Calculated properties

Formula; System; Method; Remark; Core-level Hf 4f7/2 binding-energy shift (relative to the substrate's own line) [eV]; Initial-state part of the Hf 4f7/2 shift (relative to the substrate's own line) [eV]; Final-state (screening) part of the Hf 4f7/2 shift (relative to the substrate's own line) [eV]
bare monoclinic-phase HfO2 (-111) substrate; "surface Hf atom (bonded to 6 O, and to O of the adsorbate; 1.1 Å below the adsorbate-free surface's top heavy atom; one of 3 alike) beside the adsorbed product of the step Ti(OiPr)4 → Ti(OiPr)3* + OiPr*, surface coverage 0.76 nm⁻²"; r²SCAN ΔSCF on r²SCAN+rVV10 geometries; "its lab check passed, but had no case like this; the product may have lower forms; less sure for a transition metal in a compound"; -0.02; -0.06; 0.04